Computed values

- thermal ALD of Mo on Mo(111) using Mo(N(CH$_{3}$)$_{2}$)4 and H$_{2}$O, doses: 10 Pa for 2 s then 100 Pa for 10 s, with 5 s purges: a mean-field microkinetic model on optB88-vdW//rev-vdW-DF2 (worse than guessing on published processes) (remark: this model missed its lab check; the model has no sink for the precursor's carbon, so any that stays limits growth; saturation is unsure, as dense layers rebuild the surface; no growth of Mo, with solid C favoured; that may be false, as this functional puts deposition too far uphill; not yet steady) net Mo growth per cycle (100 °C) 0.035 atoms/nm²
- thermal ALD process for Mo$_{5}$Si$_{3}$ with MoBr$_{4}$ as the first precursor and SiH$_{3}$N(CH$_{3}$)$_{2}$ as the second reactant on Si-terminated Mo$_{5}$Si$_{3}$(110), doses: 10 Pa for 2 s then 100 Pa for 10 s, with 5 s purges: a mean-field microkinetic model on r2SCAN+rVV10//rev-vdW-DF2 (worse than guessing on published processes) (remark: this model missed its lab check; growth from the precursor alone may be false; some by-products' volatility is assumed; no growth of Mo5Si3; that may be false, as this functional puts deposition too far uphill; the outcome rests on a by-product's vapour pressure, which is very unsure) net Mo growth per cycle (400 °C) 0.0051 atoms/nm², net Si growth per cycle (400 °C) 0.010 atoms/nm²
- thermal ALD of MoSi2 on Mo/Si-terminated tetragonal MoSi2(110) from Mo(CO)6, then SiCl4, then H2, doses: 10 Pa for 2 s then 100 Pa for 10 s then 100 Pa for 10 s, with 5 s purges: a mean-field microkinetic model on r2SCAN+rVV10//rev-vdW-DF2 (worse than guessing on published processes) (remark: this model missed its lab check; growth from the precursor alone may be false; the model has no sink for the precursor's carbon, so any that stays limits growth; unlimited, CVD-like growth from an endless supply of gas, off the film's composition, with solid C favoured; the precursor alone deposits more if its residues can form a compound) net Mo growth per cycle (400 °C) 37 atoms/nm², net Si growth per cycle (400 °C) 1.3 atoms/nm²